Computed values

thermal (plasma-free) ALD of Pt on Pt(111), Pt(CH3)2(CO)2 + (CH3)3CNH2 chemistry, doses: 10 Pa for 2 s then 100 Pa for 10 s, with 5 s purges by a mean-field microkinetic model on RPBE//rev-vdW-DF2 (worse than guessing on published processes) (remark: this model missed its lab check; the model has no sink for the precursor's carbon, so any that stays limits growth; self-limited growth, with solid C favoured) => net growth per cycle (GPC) of Pt at 100 °C 0.19 atoms/nm², net growth per cycle (GPC) of Pt at 200 °C 4.8 atoms/nm²